Calculated properties

PBEsol ΔSCF on r²SCAN+rVV10 geometries predicts that a C atom (in C9H17N2Zr; bonded to 3 H and N; one of 4 alike) of the adsorbed product of the step O-H* + ZrCp(NMe2)3 → O-Zr(C5H5)(NMe2)2* + HNMe2 on hydroxylated α-cristobalite SiO2(101) (single silanols, 4.9 OH/nm²) (coverage 0.61 × 10¹⁴ cm⁻²) (remark: not checked against measurements; the product may have lower forms) has a C 1s CLS w.r.t. C coordinated to 3 H and 1 N in the free CpZr(NMe2)3 molecule of 0.28 eV.
r²SCAN with half a core hole predicts that the O atom (of those within 4 Å) whose 1s level changes most at an O vacancy (charge +2) in a-InGaZnO4 (cooling rate 3 K/ps) (remark: such values missed their lab check; a learned potential made the glass; some sites aren't minima in HSE06; some sites include a lasting rearrangement of the glass) has an average shift in the center of gravity of the O K-edge absorption spectrum relative to the same atom without the defect (16 sites) of -0.09 eV, a defect-induced shift of the O K-edge XAS centroid for the same atom (lowest of 16 sites) of -0.62 eV, a first-moment (centroid) shift ΔE of the O K-edge absorption versus the same atom in the defect-free host, highest of 16 sites of 0.44 eV and a variability (1 SD) of the shift in the intensity-weighted mean energy of the O K-edge absorption across 16 sites of 0.26 eV.